formula	symmetry	method	remark	result
RhCuNb10	C2/m	r²SCAN	-	mean interatomic distance between rhodium and its 8 nearest neighbouring atoms 2.794 Å; mean interatomic distance between copper and its 8 nearest neighbouring atoms 2.807 Å
MnRu2RhGa2	C2/m	r²SCAN	not the ground state	mean interatomic distance between rhodium and its 8 nearest neighbouring atoms 2.610 Å; mean interatomic distance between ruthenium and its 8 nearest neighbouring atoms 2.592 Å